First-principles data

| Compound | Theory | Interface separation energy [J/m^2] | Shortest nearest-neighbour distance across the interface [Å] | ΔΦ (Ni$_{3}$P relative to ScAl$_{3}$) [eV] |
|---|---|---|---|---|
| Ni$_{3}$P(110)/ScAl$_{3}$(100) junction | r²SCAN+rVV10 | 2.99 | 2.28 | 0.45 |